DFT results

Cs2Mg2Zn6AsP5 (space group Fmm2); r2SCAN0 (remark: doubtful: it includes the strain energy of another functional's geometry); CsMgZn$_{3}$As$_{3}$–CsMgZn$_{3}$P$_{3}$ mixing energy (Pmm2 endmembers as reference): 4.742 meV/atom
Cs2Mg2Zn6As5P (space group Fmm2); r2SCAN0 (remark: doubtful: it includes the strain energy of another functional's geometry); CsMgZn$_{3}$As$_{3}$–CsMgZn$_{3}$P$_{3}$ mixing energy (Pmm2 endmembers as reference): -0.026 meV/atom